According to r2SCAN+rVV10, an Zr(0001) substrate with a pseudomorphic Pb coating (3 monolayers) (remark: the slab's magnetism may be an artefact) has an electronic work function (EWF) of 3.81 eV, a min. distance, first deposited layer to substrate zirconium atoms of 3.22 Å and a layer-resolved Hirshfeld spin moment per atom of the top layer, absolute value of 0.00 Bohr magnetons. At the PBEsol ΔSCF on r2SCAN+rVV10 geometries level, a C atom (bonded to O and 2 C) of intact adsorbed acetylacetone (enol) on bare TiN(100) (coverage 0.86 per nm²) (remark: not checked against measurements) shows a core-level C 1s binding-energy shift (relative to C bonded to O and 2 C in gaseous Hacac, 1.25, 1.43 and 1.50 Å from its heavy neighbours, after adding the adsorbate-free surface's work function) of -3.94 eV. According to PBE0-D3(BJ) on r2SCAN+rVV10 geometries, the reaction Si-Si + HF → Si-F + H-Si of one molecule with one Si-Si bond in hydrogenated amorphous silicon carbide (SiC:H) with 42% H (modelled as Si40C44H60) (at one 2.4 Å bond picked as typical, with the attacked Si bonded to 1 H, 1 C and 2 Si, and the leaving Si to 3 C and 1 Si at angles of 89°, 111° and 119° to the bond) (remark: not checked against measurements; the glass is a bond-switching model) has an energy of the unreacted molecule adjacent to the bond vs. the isolated molecule and guest-free glass of -0.38 eV. At the r2SCAN on rescaled PBEsol geometries level, a free-standing [111] nanowire (d = 0.42 nm) of cobalt aluminide (Pm3̄m) (6 atoms per repeat, as Al3Co3) (remark: not checked against measurements) shows an excess energy with respect to bulk at 0 K of 1.753 eV/atom and an effective surface energy γ_eff at 0 K (excess energy per nominal area) of 2.62 J/m².